{"compound": "TiHfCN", "space_group": "P4/mmm, tetragonal", "system": "+2% (001) biaxial strain", "method": "PBE", "remark": "without LO-TO splitting", "highest-frequency Γ mode without LO–TO splitting [1/cm]": 628}
{"compound": "TiWN", "space_group": "Cm", "method": "PET-MAD-S 1.6 (machine-learned potential)", "ΔEf [eV atom⁻¹]": -0.93}